Crystal & Method & Remark & d(O–Si) at the transition state for the bond being cleaved [Å] & abs(ν_imag) at the TS, rigid slab [1/cm] & Transition-state net Bader charge of the adsorbate [e] & ZPE correction to the forward barrier [eV] \\
\hline
elementary step SiI2OCH3* → CH3O* + SiI2* over silicon-terminated ZrSi2(021) indexed with c < a < b & rev-vdW-DF2 & a lower path, on which other bonds change too, may exist & 2.25 & 118 & -1.00 & -0.05 \\